Computed values

| Crystal | Symmetry | Functional | Result |
|---|---|---|---|
| SrPtSbO6 | P312 | r2SCAN | ρλ along the worst axis 65.7 ×10⁻¹⁶ Ω m²; charge-current spin polarization Pj -100 % |
| triclinic C12H16AuS8 | P1 | r²SCAN+rVV10 | ρλ along the worst axis 246 ×10⁻¹⁶ Ω m² |
| tetragonal SrPdPtAl2 | P4/nmm | r2SCAN | ρλ along the worst axis 30.7 ×10⁻¹⁶ Ω m² |
| La2Pt6Ge | C2/m | r2SCAN | ρλ along the worst axis 26.2 ×10⁻¹⁶ Ω m² |
| orthorhombic Sc2SiP | Cmcm | r2SCAN | ρλ along the worst axis 38.9 ×10⁻¹⁶ Ω m² |
| tetragonal TiPt12In3 | P4/mmm | r2SCAN | ρλ along the worst axis 19.9 ×10⁻¹⁶ Ω m² |
| tetragonal MgNi2Ge2 | I4/mmm | r2SCAN | ρλ along the worst axis 10.2 ×10⁻¹⁶ Ω m² |
| monoclinic SrAgVTe3 | P2_1/m | r²SCAN+rVV10 | ρλ along the worst axis 109 ×10⁻¹⁶ Ω m²; charge-current spin polarization Pj 81 % |